Formula, Space group, System, Method, Result
BaLa5Se8, I-4, -, SevenNet-0 (machine-learned potential), elastic constant C44 17.73 GPa; Poisson's ratio (Hill average) 0.344; longitudinal speed of sound in a polycrystal 3.763 km/s; transverse speed of sound in a polycrystal 1.833 km/s; elastic Debye temperature 202.0 K
K2BiRuO6, Fm-3m, with the lattice vectors of K2NbRuO6, r²SCAN, elastic constant C44 81.93 GPa; largest spin moment on one atom 1.910 μB; Poisson's ratio (Hill average) 0.251; longitudinal speed of sound in a polycrystal 7.274 km/s; transverse speed of sound in a polycrystal 4.192 km/s; elastic Debye temperature 602.6 K
Cd5HgSe3Te3, P3m1, -, Stillinger-Weber (force field), elastic constant C44 20.66 GPa; Poisson's ratio (Hill average) 0.294; longitudinal speed of sound in a polycrystal 3.527 km/s; transverse speed of sound in a polycrystal 1.906 km/s; elastic Debye temperature 202.1 K
ordered Hf2Sc0.5Ga0.5N, P-6m2, -, PET-OMat-S (machine-learned potential), elastic constant C44 63.57 GPa; Poisson's ratio (Hill average) 0.263; longitudinal speed of sound in a polycrystal 4.617 km/s; transverse speed of sound in a polycrystal 2.620 km/s; elastic Debye temperature 339.4 K
MgCuZn4O6, P3, -, SevenNet-l3i5 (machine-learned potential), elastic constant C44 27.58 GPa; Poisson's ratio (Hill average) 0.388; longitudinal speed of sound in a polycrystal 5.585 km/s; transverse speed of sound in a polycrystal 2.388 km/s; elastic Debye temperature 347.9 K
molybdenum digermanide (MoGe2), P6_222, -, PET-OMAD-S (machine-learned potential), elastic constant C44 107.8 GPa; Poisson's ratio (Hill average) 0.242; longitudinal speed of sound in a polycrystal 5.918 km/s; transverse speed of sound in a polycrystal 3.450 km/s; elastic Debye temperature 464.1 K
ZrHgS2, R-3m, -, PET-OMAD-S (machine-learned potential), elastic constant C44 4.60 GPa; Poisson's ratio (Hill average) 0.247
TaMoFe4, P-3m1, -, EAM (force field), elastic constant C44 77.95 GPa; Poisson's ratio (Hill average) 0.321; longitudinal speed of sound in a polycrystal 5.615 km/s; transverse speed of sound in a polycrystal 2.883 km/s; elastic Debye temperature 408.0 K
BaSr4Ca4, I4/mmm, -, SevenNet-l3i5 (machine-learned potential), elastic constant C44 9.77 GPa; Poisson's ratio (Hill average) 0.321; longitudinal speed of sound in a polycrystal 2.955 km/s; transverse speed of sound in a polycrystal 1.518 km/s; elastic Debye temperature 137.6 K
GaAl4N2As3, I-4m2, -, PBEsol, elastic constant C44 63.23 GPa; Poisson's ratio (Hill average) 0.301; Vickers hardness (empirical estimate) 6.996 GPa; longitudinal speed of sound in a polycrystal 6.180 km/s; transverse speed of sound in a polycrystal 3.297 km/s; elastic Debye temperature 428.4 K
ordered Cd0.5Hg0.5S0.5Te0.5, P3m1, -, LDA, elastic constant C44 11.60 GPa; Poisson's ratio (Hill average) 0.373; longitudinal speed of sound in a polycrystal 3.243 km/s; transverse speed of sound in a polycrystal 1.457 km/s; elastic Debye temperature 159.2 K
Cd2Zn5S4Se3, R3m, -, PET-MAD-S 1.6 (machine-learned potential), elastic constant C44 21.21 GPa; Poisson's ratio (Hill average) 0.323; longitudinal speed of sound in a polycrystal 4.469 km/s; transverse speed of sound in a polycrystal 2.287 km/s; elastic Debye temperature 270.3 K
Tl2PBi, I-42d, -, PET-OMAD-S (machine-learned potential), elastic constant C44 19.18 GPa; Poisson's ratio (Hill average) 0.344; longitudinal speed of sound in a polycrystal 2.622 km/s; transverse speed of sound in a polycrystal 1.279 km/s; elastic Debye temperature 133.4 K
La2Pt2Pd2P3, I-4m2, -, PET-MAD-S 1.6 (machine-learned potential), elastic constant C44 35.24 GPa; Poisson's ratio (Hill average) 0.341; longitudinal speed of sound in a polycrystal 4.370 km/s; transverse speed of sound in a polycrystal 2.146 km/s; elastic Debye temperature 269.2 K
In2Ga2AsSb3, R-3m, on the lattice of In2Ga2PSb3, SevenNet-0 (machine-learned potential), elastic constant C44 24.99 GPa; Poisson's ratio (Hill average) 0.394; longitudinal speed of sound in a polycrystal 3.208 km/s; transverse speed of sound in a polycrystal 1.340 km/s; elastic Debye temperature 155.2 K
Cs2CdF4, I4/mmm, with the lattice vectors of Cs2MnF4, MACE-MPA-0 (machine-learned potential), elastic constant C44 9.78 GPa; Poisson's ratio (Hill average) 0.332; longitudinal speed of sound in a polycrystal 3.509 km/s; transverse speed of sound in a polycrystal 1.761 km/s; elastic Debye temperature 213.0 K
CdHg2S2Se, R3m, -, PET-OMAD-S (machine-learned potential), elastic constant C44 11.41 GPa; Poisson's ratio (Hill average) 0.386; longitudinal speed of sound in a polycrystal 3.255 km/s; transverse speed of sound in a polycrystal 1.403 km/s; elastic Debye temperature 158.9 K
RhGa2, Fm-3m, with the lattice vectors of RhSn2, LDA, elastic constant C44 21.91 GPa; Poisson's ratio (Hill average) 0.170; longitudinal speed of sound in a polycrystal 2.769 km/s; transverse speed of sound in a polycrystal 1.745 km/s; elastic Debye temperature 207.5 K
Ba3LaAg4, P4/mmm, -, PET-OMat-S (machine-learned potential), elastic constant C44 10.24 GPa; Poisson's ratio (Hill average) 0.325; longitudinal speed of sound in a polycrystal 2.562 km/s; transverse speed of sound in a polycrystal 1.305 km/s; elastic Debye temperature 135.3 K
VFeCo6, P-6m2, -, PET-OMat-S (machine-learned potential), elastic constant C44 89.76 GPa; Poisson's ratio (Hill average) 0.244; longitudinal speed of sound in a polycrystal 5.902 km/s; transverse speed of sound in a polycrystal 3.435 km/s; elastic Debye temperature 513.3 K
Ta2Ni3, P4/nmm, -, SevenNet-l3i5 (machine-learned potential), elastic constant C44 71.57 GPa; Poisson's ratio (Hill average) 0.394
Hf2Mn3Fe, R-3m, -, PET-OMat-S (machine-learned potential), elastic constant C44 62.55 GPa; Poisson's ratio (Hill average) 0.345; longitudinal speed of sound in a polycrystal 4.358 km/s; transverse speed of sound in a polycrystal 2.119 km/s; elastic Debye temperature 293.7 K
HgInPS, R3m, -, PBEsol, elastic constant C44 21.67 GPa; Poisson's ratio (Hill average) 0.327; longitudinal speed of sound in a polycrystal 3.927 km/s; transverse speed of sound in a polycrystal 1.990 km/s; elastic Debye temperature 226.0 K
NiSbO4, I4_1md, -, MACE-MPA-0 (machine-learned potential), elastic constant C44 78.93 GPa; Poisson's ratio (Hill average) 0.286; longitudinal speed of sound in a polycrystal 6.340 km/s; transverse speed of sound in a polycrystal 3.471 km/s; elastic Debye temperature 517.1 K